With HSE06@PBE, we obtain for MgCdTe2 in P3m1 a theoretical band gap of 1.95 eV.
With r²SCAN+D3(BJ), we obtain for GeC in P-6m2 a theoretical band gap of 0.00 eV.
Calculations on Mg3HgO4 (magnesium mercury oxide) in Cmmm with GW (G0W0@PBEsol) yield a theoretical band gap of 1.76 eV.
With HSE06@PBE, we obtain for InPO3 in R3m (-1.5% uniaxial strain along [11-20]) a theoretical band gap of 1.97 eV.
Calculations on a nanosheet of PbSnO2 (lead tin oxide) (+1% uniaxial strain in its plane, at right angles to a shortest lattice vector) with HSE06 hybrid DFT yield a theoretical band gap of 3.26 eV.
With HSE06@PBE, we obtain for a nanosheet of Sn3Se5S (+1% biaxial strain in its plane) a theoretical band gap of 1.56 eV.
Calculations on Ag2Mg2CS in P4mm with GW (G0W0@LDA) yield a theoretical band gap of 0.68 eV.
Calculations on intermetallic SrAl4 in I4/mmm (on the lattice of SrGa4) with PBE+D3(BJ) yield a theoretical band gap of 0.00 eV.